First-principles data

A (010)-oriented surface of HfNbTi2C4 in Cm, monoclinic (slab thickness = 6.3 Å) was studied in PBEsol, where its γ_surf equals 3.72 J m-2.
Within PBEsol, a (010)-oriented surface of V3W2Mo3 in Immm, orthorhombic (slab thickness = 4.4 Å) is found to have a γ_surf of 3.18 J m-2.
A (11-20)-oriented surface of PtPd2Au in C2/m, monoclinic (slab thickness = 5.6 Å) was studied in vdW-DF2 (remark: doubtful: it includes the strain energy of another functional's geometry), where its γ_surf equals 1.15 J m-2.
Within TM, a (001)-oriented surface of Fe3Pt2 in I4/mmm, tetragonal (slab thickness = 9.2 Å) (remark: doubtful: it includes the strain energy of another functional's geometry) is found to have a γ_surf of 3.00 J m-2.
A (010)-oriented surface of Cu2HgSnS4 in Pmn21, orthorhombic (slab thickness = 13.4 Å) was studied in PBEsol, where its γ_surf equals 0.51 J m-2.
Within MACE-MPA-0 (machine-learned potential), a (001)-oriented surface of ZrTi2V2N5 in I4/mmm, tetragonal (slab thickness = 10.6 Å) is found to have a γ_surf of 1.00 J m-2.
Within rVV10, a (110)-oriented surface of B2 VRu in Pm-3m, cubic (slab thickness = 8.4 Å) (remark: doubtful: it includes the strain energy of another functional's geometry) is found to have a γ_surf of 2.48 J m-2.
Within optPBE-vdW, the (110) surface of Cs2ThH2S4 in P-1 (6.5 Å film) (remark: doubtful: it includes the strain energy of another functional's geometry) is found to have a γ_surf of 0.44 J m-2.
Within r2SCAN, a (010)-oriented surface of Cu3BiS4 in Pmn21, orthorhombic (slab thickness = 13.0 Å) is found to have a γ_surf of 0.29 J m-2.
A (100)-oriented surface of CoAu2Zn5 in I4/mmm, tetragonal (slab thickness = 7.9 Å) was studied in PET-OMat-S (machine-learned potential), where its γ_surf equals 0.98 J m-2.
A (10-10)-oriented surface of Sc3Rh2PdGa3 in P-62m, hexagonal (slab thickness = 18.6 Å) was studied in PBEsol, where its γ_surf equals 1.86 J m-2.
Within rev-vdW-DF2, a (100)-oriented surface of VW in P4/nmm, tetragonal (slab thickness = 9.2 Å) (remark: doubtful: it includes the strain energy of another functional's geometry) is found to have a γ_surf of 3.75 J m-2.
Within PET-OMat-S (machine-learned potential), a (11-20)-oriented surface of GaAlPAs in P3m1, trigonal (slab thickness = 7.8 Å) is found to have a γ_surf of 0.62 J m-2.
Within r2SCAN, the (110) surface of In8Sn in I4/mmm (13.6 Å film) is found to have a γ_surf of 0.38 J m-2.
A (010)-oriented surface of PdNiTe in Pnma, orthorhombic (slab thickness = 3.7 Å) was studied in LDA (remark: doubtful: it includes the strain energy of another functional's geometry), where its γ_surf equals 1.06 J m-2.
Within PBEsol, a (10-10)-oriented surface of Ti3N in R-3c, rhombohedral (slab thickness = 4.4 Å) is found to have a γ_surf of 2.50 J m-2.
A (001)-oriented surface of HfMoGe in Pnma, orthorhombic (slab thickness = 8.3 Å) was studied in HSE06 (remark: doubtful: it includes the strain energy of another functional's geometry), where its γ_surf equals 2.42 J m-2.
A (001)-oriented surface of TaSi in P213, cubic (slab thickness = 5.0 Å) was studied in BEEF-vdW, where its γ_surf equals 2.29 J m-2.
Within PET-MAD-S 1.6 (machine-learned potential), a (100)-oriented surface of Y2Zn2Al in P4/mbm, tetragonal (slab thickness = 10.4 Å) is found to have a γ_surf of 1.29 J m-2.
Within r2SCAN+D4, a (100)-oriented surface of La2AlSi in P21/m, monoclinic (slab thickness = 17.5 Å) is found to have a γ_surf of 1.22 J m-2.
Within HSE06, the (11-20) surface of SrAu2AgZn2 in P-3m1 (6.7 Å film) (remark: doubtful: it includes the strain energy of another functional's geometry) is found to have a γ_surf of 0.79 J m-2.
Within r2SCAN, a (10-10)-oriented surface of La3Pd6Zn2Al in P-3m1, trigonal (slab thickness = 14.7 Å) is found to have a γ_surf of 0.89 J m-2.
Within HISS, a (11-20)-oriented surface of CsYMnBr6 in P312, trigonal (slab thickness = 10.5 Å) (remark: doubtful: it includes the strain energy of another functional's geometry) is found to have a γ_surf of 0.18 J m-2.
Within EAM (force field), a (11-20)-oriented surface of PtPdNi2 in R-3m, rhombohedral (slab thickness = 4.0 Å) is found to have a γ_surf of 2.25 J m-2.
Within BEEF-vdW, a (101)-oriented surface of IrCo4Al5 in P4/mmm, tetragonal (slab thickness = 11.2 Å) (remark: doubtful: it includes the strain energy of another functional's geometry) is found to have a γ_surf of 2.75 J m-2.
A (110)-oriented surface of Ge3Se4 in C2/m, monoclinic (slab thickness = 14.3 Å) was studied in PBEsol+D3 (remark: doubtful: it includes the strain energy of another functional's geometry), where its γ_surf equals 0.47 J m-2.
Within PBEsol, a (10-11)-oriented surface of La2Pd6Zn in P-3m1, trigonal (slab thickness = 7.6 Å) is found to have a γ_surf of 1.37 J m-2.
Within PBEsol, a (110)-oriented surface of MgSc2Ir in P4/mmm, tetragonal (slab thickness = 8.8 Å) is found to have a γ_surf of 1.20 J m-2.
A (010)-oriented surface of VCoGe in Pnma, orthorhombic (slab thickness = 7.3 Å) was studied in PBEsol, where its γ_surf equals 2.61 J m-2.
Within r2SCAN, a (0001)-oriented surface of Hf6In2N in P-3m1, trigonal (slab thickness = 15.3 Å) is found to have a γ_surf of 1.87 J m-2.
The (100) surface of La4Y4Sc in I4/mmm (10.6 Å film) was studied in vdW-DF, where its γ_surf equals 1.08 J m-2.
A (110)-oriented surface of Sc4Zr in I4/m, tetragonal (slab thickness = 10.1 Å) was studied in PBEsol, where its γ_surf equals 1.38 J m-2.